Q: What does r²SCAN give for the (001) N1 Sc2 Sn2 Ti2 surface in I4/mmm (film thickness 14.7 Å)?
A: The surface energy is 0.73 J/m².

Q: What does r2SCAN+rVV10 give for Ga1 La1 Ni2 in R-3m?
A: The volume is 17.9 Å³ per atom.

Q: What does vdW-DF-cx give for Ni1 Pt2 Te6 in P-31m (remark: doubtful: it includes the strain energy of another functional's geometry)?
A: The energy of formation is -0.32 eV per atom.

Task: estimate the LAK result for the (110) Ag1 Sb1 Sn1 surface in F-43m (film thickness 9.5 Å).
Answer: work function 4.49 eV

Q: What does LDA+SOC give for a V(Au) (q = 0) center (next to 6 Au, 2 Ga and 6 Mg) in Au6 Ga1 Mg5 in C2/m (supercell size: 24 atoms) (remark: doubtful)?
A: The density of states within about 0.4 eV of the Fermi level is 0.325 states/eV per atom.

Q: What does r²SCAN give for the (110) Pd5 Ta1 Zn4 surface in P4/mmm (film thickness 8.0 Å)?
A: The surface energy is 1.74 J/m².

Q: What does HSE06 give for 1T-platinum disulfide in P-3m1?
A: The calculated widest gap near the Fermi level is 1.203 eV and the calculated gap between filled and empty levels is 1.203 eV.
In experiments on PtS2 (P-3m1), the band gap is 0.95 eV (layer-type structure).

Q: What does GGA-PBEsol give for the (101) surface of K2OsO2Cl4 in I4/mmm (10.8 Å film)?
A: The electron affinity is 4.37 eV.

Task: estimate the WC result for a slab model of the (100) surface of Cu8 Pd1 (film thickness ~12 Å, {110}-oriented with respect to the parent cubic axes, Au in place of the outermost Cu).
Answer: density of states within about 0.2 eV of the Fermi level 0.279 states/eV per atom

Task: estimate the LDA result for a sheet of Cu2TeBr6 in R-3 (2 layers).
Answer: calculated smallest direct gap 1.412 eV

Task: estimate the WC result for the (100) Al1 Cu2 Ni1 surface in I-4m2 (film thickness 7.2 Å).
Answer: work function 4.62 eV

Q: What does r²SCAN give for an In(Mg) (q = 0) center in In4 Mg4 Sn1 in I4/mmm (supercell size: 27 atoms)?
A: The density of states within about 0.4 eV of the Fermi level is 0.381 states/eV per atom.

Q: What does r2SCAN+SOC give for the (101) surface of W4Rh5Zn in P4/mmm (10.9 Å film)?
A: The density of states within about 0.2 eV of the Fermi level is 0.670 states/eV per atom.

Task: estimate the GGA-PBEsol result for Cd1 Hg1 O1 Se1 in Pca21.
Answer: elastic Debye temperature 155.0 K

Q: What does r²SCAN give for a C(i) (q = 0) center in Cu1 Ga1 Mg3 Y3 Zn1 in P3 (relative to the pure elements, supercell of 27 atoms)?
A: The defect formation energy is 0.23 eV.

Q: What does MGGAC give for a Ge(As) center in As1 Nb3 Te3 in P63/m (sublattice concentration 1/6)?
A: The density of states within about 0.4 eV of the Fermi level is 0.408 states/eV per atom.

Task: estimate the r2SCAN+SOC result for an In(Zn) center in Ge4 Ni3 Y2 Zn1 in P-4m2 (sublattice concentration 1/4) (remark: doubtful: it includes the strain energy of another functional's geometry).
Answer: substitution energy 0.68 eV

Q: What does HSE06 give for Al1 O3 Sn1 in P-31m?
A: The lattice constant a is 4.963 Å, the lattice constant c is 6.440 Å, the density is 4.681 g/cm³, the mean distance to the nearest neighbour is 1.911 Å and the shortest distance between two atoms is 1.897 Å.

Q: What does HSE06 give for a Pt(Te) (q = 0) center in a sheet of Pd2 Pt1 Se3 Te3 (supercell size: 36 atoms)?
A: The height between the outermost atoms is 2.774 Å, the mean outward shift of the defect site's first shell of neighbours is 0.006 Å and the largest shift of a host atom is 0.106 Å.

Q: What does optB88-vdW give for a V(Sc) (q = 0) center in B4 Co4 Mg1 Sc1 in P4/mmm (relative to the pure elements, supercell of 40 atoms) (remark: doubtful: it includes the strain energy of another functional's geometry)?
A: The defect formation energy is 4.14 eV.

Task: estimate the AM05 result for a neutral H interstitial in Rb2ScInCl6 in R-3 (30-atom cell).
Answer: net spin moment of the cell 1 μB and largest spin moment on one atom 0.348 μB

Task: estimate the PET-OMat-S (machine-learned potential) result for Mg4IrPtSi2 in P-6m2.
Answer: lowest optical phonon at the zone centre (negative if imaginary) 79.38 cm⁻¹

Task: estimate the GGA-PBEsol result for an Al(In) center in Hf1 In1 Rh1 Ru1 in F-43m (sublattice concentration 1/8).
Answer: density of states within about 0.4 eV of the Fermi level 0.183 states/eV per atom

Q: What does MACE-MPA-0 (machine-learned potential) give for the (10-10) Gd1 Pd1 Sb1 surface in P63mc (film thickness 3.9 Å)?
A: The surface energy is 1.18 J/m².

Q: What does HSEsol give for As1 Fr1 H1 in C2/m?
A: The mean electron mass is 0.31 electron masses.

Q: What does HSE06 give for a Nb(Ta) (q = 0) center (next to 8 Ta) in Nb1 Ta8 in I4/mmm (27-atom host supercell, Nb-rich regime) (remark: doubtful: it includes the strain energy of another functional's geometry)?
A: The defect formation energy is -0.03 eV.

Q: What does EV93 give for the (100) In1 La3 Sn3 surface in C2/m (film thickness 11.4 Å)?
A: The density of states within about 0.2 eV of the Fermi level is 0.827 states/eV per atom.

Q: What does r2SCAN+D3(BJ) give for H4 I8 La1 Sc3 in Imm2?
A: The volume is 25.3 Å³ per atom.

Task: estimate the GGA-PBEsol result for Cd3 Mg1 Se1 Te5 Zn2 in Cm.
Answer: energy of formation -0.46 eV per atom

Q: What does HSE06 give for a neutral As vacancy in In3AlAs2Sb2 in Fmm2 (32-atom cell)?
A: The calculated widest gap near the Fermi level is 0.230 eV and the calculated gap between filled and empty levels is 0.000 eV.

Task: estimate the r2SCAN+SOC result for an In(Ge) center in Ge1 Ti2 in I4/mcm (sublattice concentration 1/8).
Answer: density of states within about 0.4 eV of the Fermi level 0.652 states/eV per atom

Q: What does HSE06 give for a V(In) (q = 0) center (site 1 of 3) in a sheet of Ga1 In7 Se8 (supercell size: 32 atoms) (remark: doubtful)?
A: The work function is 5.55 eV.